Crystal; Symmetry; Functional; Width of the hyperbolic region [eV]; Absorptive part ε2 of the interband dielectric function averaged from 800 to 2500 nm
Mg3Rh2PdSn3; P-62m; DFT-r2SCAN; 0.00; 38